First-principles data

When cobalt aluminide (CoAl) (Pm-3m) (under [111] uniaxial tensile stress) is calculated with r²SCAN (remark: run without spin, though a magnetic state lies lower at the highest stress), the shortest Co–Al bond length at peak stress among bonds present in the unstrained crystal is 2.42 Å, the max. Co-Al interatomic distance at max. stress (zero-strain neighbor list) is 3.05 Å, the shortest Co–Co bond length at peak stress among bonds present in the unstrained crystal is 3 Å, the max. Co-Co interatomic distance at max. stress (zero-strain neighbor list) is 3.00 Å, the shortest Al–Al bond length at peak stress among bonds present in the unstrained crystal is 3 Å and the max. Al-Al interatomic distance at max. stress (zero-strain neighbor list) is 3.00 Å.
We ran r²SCAN on Co substituting for Al at the Σ5 (310)[001] symmetric tilt grain boundary in CsCl-type RuAl (1.18 solute atoms per nm²) and found that its min. Co-Al interatomic distance, d_min is 2.44 Å, its min. Co-Ru interatomic distance, d_min is 2.52 Å, its Bader charge on the cobalt solute is -0.03 e, its change in grain boundary normal expansion with respect to the clean boundary is -0.03 Å and its Co impurity moment is 2.03 μB.
When the (101) symmetric tilt grain boundary about the [010] axis in θ-CuAl2, with Co replacing Cu (boundary loaded with 4.34 solute atoms per nm²) is calculated with r²SCAN (remark: a lower structure of the clean boundary exists), the min. Co-Al interatomic distance, d_min is 2.31 Å, the min. Co-Cu interatomic distance, d_min is 2.41 Å, the Bader charge on the cobalt solute is -3.39 e and the change in grain boundary normal expansion with respect to the clean boundary is -0.02 Å.
We ran r²SCAN on substitutional Co on the Al site at the Σ5(310)[001] symmetric tilt grain boundary of CsCl-type NiAl (boundary loaded with 1.29 solute atoms per nm²) and found that its min. Co-Al interatomic distance, d_min is 2.37 Å, its min. Co-Ni interatomic distance, d_min is 2.47 Å, its change in grain boundary normal expansion with respect to the clean boundary is -0.03 Å and its Co impurity moment is 1.76 μB.